1. alpha-quartz silica, C in an interstitial position, charge -1, spin 1/2, about C1 symmetry, nucleus: O with 1 C at 1.33 Å and 1 Si at 1.84 Å, part of the defect, 1.33 Å from the atom with the most spin: PBEsol on HSE06 geometries ¹⁷O Fermi contact term -26.9 MHz, ¹⁷O anisotropic HFCC A_aniso (A∥ = A_iso + 2A_aniso) -37.4 MHz, N↑ − N↓ in the atom's Voronoi cell 0.220 electrons
2. monoclinic hafnium oxide (space group P2_1/c, monoclinic), Al-for-Hf substitution next to F in an interstitial position, charge -1, spin 1/2, about C1 symmetry, nucleus: O with 3 Hf at 2.06 to 2.13 Å, 2.49 Å from the atom with the most spin: hybrid DFT (HSE06) (remark: this charge is never the stable one) ¹⁷O Fermi contact term -6.55 MHz, ¹⁷O anisotropic HFCC A_aniso (A∥ = A_iso + 2A_aniso) -6.03 MHz, N↑ − N↓ in the atom's Voronoi cell 0.032 electrons, N_s↑ − N_s↓ in the atom's PAW sphere 0.001 electrons, integrated p spin density inside the atomic PAW sphere 0.029 electrons
3. IGZO (space group P2/m, monoclinic), Al-for-Zn substitution next to the O self-interstitial, Ga and Zn ordered in rows, charge 0, spin 1/2, about C1 symmetry, nucleus: O with 1 Al at 1.82 Å, 1 Ga at 1.82 Å, 1 O at 2.05 Å and 1 Zn at 2.24 Å, part of the defect, 2.05 Å from the atom with the most spin: r²SCAN on HSE06 geometries (remark: this charge is never the stable one; in a test radical the isotropic part was over 25% off the all-electron value) ¹⁷O Fermi contact term -101 MHz, ¹⁷O anisotropic HFCC A_aniso (A∥ = A_iso + 2A_aniso) -69.5 MHz
4. alpha-alumina, Si-for-Al substitution next to a vacant O site, charge 0, spin 1/2, about C1 symmetry, nucleus: O with 3 Al at 1.81 to 1.90 Å, 2.2 Å from the atom with the most spin: DD-PBE0 on HSE06 geometries (remark: this charge is never the stable one) ¹⁷O Fermi contact term -48.3 MHz, ¹⁷O anisotropic HFCC A_aniso (A∥ = A_iso + 2A_aniso) -6.90 MHz, ¹⁷O quadrupolar coupling constant C_Q 2.12 MHz, N↑ − N↓ in the atom's Voronoi cell 0.044 electrons